Calculated properties

the reaction Mo(cyclo[C(CHCH3)CHCHCHCHCH])* → Mo* + cyclo[C(CHCH3)CHCHCHCHCH]* on Mo(111); optB88-vdW//rev-vdW-DF2 (remark: the same calculation in rev-vdW-DF2 missed its lab check; a much lower path may exist; an earlier saddle may be higher; no saddle, and the path may rise further); barrier along the proposed path, relative to the adsorbed reactant 1.24 eV